{"formula": "rock-salt HfN", "case": "biaxially strained by +1.5% in the (001) plane", "xc": "DFT-PBE", "remark": "without LO-TO splitting", "ω_max(Γ) [cm⁻¹]": 493}
{"formula": "NbO2", "sg": "C2/m", "case": "-1.5% uniaxial strain along [001]", "experimental value": "unstrained NbO2 (I41/a): density 5.9 g/cm³ (single crystal, 293 K)", "xc": "DFT-PBE", "lattice parameter along the a axis [Å]": 13.28, "lattice constant b [Å]": 3.900, "c-axis lattice parameter [Å]": 6.767, "density ρ [g/cc]": 5.058, "average nearest-neighbor distance [Å]": 1.939, "shortest O nearest-neighbour distance [Å]": 1.785}
{"formula": "Hf3NiSi4", "sg": "Pm", "case": "biaxially strained by +2.25% in the (010) plane", "xc": "DFT-r2SCAN", "DOS within ~0.2 eV of E_F [states/eV per atom]": 0.493}
{"formula": "MgAgCu", "sg": "Imma", "case": "-1% uniaxial strain along [010]", "xc": "DFT-PBEsol", "DOS within ~0.2 eV of E_F [states/eV per atom]": 0.397, "E_strained − E_unstrained [meV per atom]": 0.403, "σ_uniaxial (tensile > 0) [GPa]": -0.824}
{"formula": "Cs2NaCuO2", "sg": "C2/m", "xc": "DFT-HSE06", "calculated E_gap [eV]": 2.44}
{"formula": "3C-SiC", "sg": "F-43m", "experimental value": "band gap 2.4 eV (3C, 300 K)", "xc": "PBE0", "calculated E_gap [eV]": 2.97}
{"formula": "Hg11Ga4P4Cl16", "sg": "C2/m", "case": "+2% strain along [001], no Poisson relaxation", "xc": "PET-OMAD-S (machine-learned potential)", "E_strained − E_unstrained [meV per atom]": 1.838, "σ_uniaxial (tensile > 0) [GPa]": 0.931}
{"formula": "Sr2MnCoO6", "sg": "P4/mmm", "case": "uniaxial strain ∥ [110]: -3%", "xc": "DFT-PBEsol", "average volume per atom [Å3/atom]": 10.7}